Simulation summary

RPBE gives the Σ3 (22-1)/(001)[1-10] asymmetric tilt grain boundary in fcc Cu (pulled along its normal at 0 K with the lateral lattice held, 42-site bicrystal 2.5 Å across at its narrowest with boundaries 13 Å apart) (remark: not checked against measurements; too small to tell from the scatter between runs) a change in the ideal tensile strength from the weaker perfect grain's (that being pulled the same way in its smallest cell) of -8.9 %.